[PBE0-D3(BJ)//ωB97X-D3(BJ)] reactant complex of the gas-phase reaction HfCpCl3 + Si(OH)(CH3)(OSiH3)2 → Hf(OSi(CH3)(OSiH3)2)CpCl2 + HCl, singlet; second reactant: a molecular model of a silanol beside a methyl; surface modeled: a low-k organosilicate (remark: not checked against measurements): enthalpy at 298 K relative to the separated reactants = -58.4 kJ/mol
[ωB97M-V//ωB97X-D3(BJ)] intermediate of the gas-phase ligand exchange NbF5 + Al(N(CH3)2)3 → Nb(N(CH3)2)F4 + Al(N(CH3)2)2F, on the singlet surface, new bonds made with the old ones still present (remark: not checked against measurements): enthalpy at 298 K relative to the separated reactants = -179.6 kJ/mol
[r2SCAN-D4//ωB97X-D3(BJ)] the product complex of the gas-phase ligand exchange Ga(CH3)3 + Al(C2H5)3 → Ga(C2H5)(CH3)2 + Al(C2H5)2(CH3), singlet (remark: not checked against measurements): enthalpy at 298 K relative to the separated reactants = -76.6 kJ/mol
[PBE0-D3(BJ)//ωB97X-D3(BJ)] reactant complex of the gas-phase reaction Mo(N(CH3)2)4 + SiH3OH → Mo(N(CH3)2)3(OSiH3) + HN(CH3)2, singlet; second reactant: a molecular model of a lone silanol, in its smallest model; surface modeled: silica (remark: not checked against measurements): enthalpy at 298 K relative to the separated reactants = -16.0 kJ/mol
[ωB97M-V//ωB97X-D3(BJ)] the product complex of the gas-phase ligand exchange MoOCl3 + Al(CH3)3 → MoO(CH3)Cl2 + Al(CH3)2Cl, doublet (remark: not checked against measurements): enthalpy at 298 K relative to the separated reactants = -186.4 kJ/mol
[r2SCAN-D4//ωB97X-D3(BJ)] the reactant complex of the gas-phase ligand exchange NbBr5 + AlH(CH3)2 → NbHBr4 + Al(CH3)2Br, singlet (remark: not checked against measurements): enthalpy at 298 K relative to the separated reactants = -32.4 kJ/mol
[r2SCAN-D4//ωB97X-D3(BJ)] the reactant complex of the gas-phase ligand exchange Ta(CH3)3Cl2 + BH3 → TaH(CH3)2Cl2 + BH2CH3, singlet (remark: not checked against measurements): enthalpy at 298 K relative to the separated reactants = -63.7 kJ/mol
[ωB97M-V//ωB97X-D3(BJ)] gas-phase intermediate on the protolysis route from NbBr₅ + N₂H₄ to Nb(NH₂NH)Br₄ + HBr, singlet state, with the old H-N and the new Nb-N as its only reacting bonds (remark: not checked against measurements): enthalpy at 298 K relative to the separated reactants = -43.4 kJ/mol